DFT results

When HBr* → Br* + H* on N-precovered Mo(110) (8.0 N/nm²) (1.12 nm² cell) is calculated with RPBE//rev-vdW-DF2 (remark: the layer rearranges into a higher form than its reference, and a lower one may exist; the barrier may be far too high, as the top wasn't joined to the reactant; no saddle, as the path falls straight to the products; the reactant is unbound in this method, so this means little), the peak energy of the proposed reaction pathway with respect to the adsorbed reactant is 0.66 eV.